Simulation summary

We ran HSE12 on the (10-10) surface of Cs4RbCuSb2 in R-3m (9.1 Å film) and found that its calculated smallest direct gap is 0.390 eV.

We ran hybrid DFT (HSE06) on the (11$\bar{2}$0) facet of corundum-type gallia (7.5 Å thick film) and found that its calculated smallest direct gap is 3.352 eV. Experiment gives bulk Ga2O3 (corundum, R-3c) a smallest direct gap of 5.32 eV.

We ran hybrid DFT (HSE06) on the (100) facet of Al$_2$In$_3$PAs$_4$ in #44 (4.1 Å thick film) and found that its calculated smallest direct gap is 2.455 eV.

When the (11$\bar{2}$0) facet of Bi$_2$AcLi$_2$K in #164 (4.9 Å thick film) is calculated with hybrid DFT (HSE06), the calculated smallest direct gap is 1.221 eV.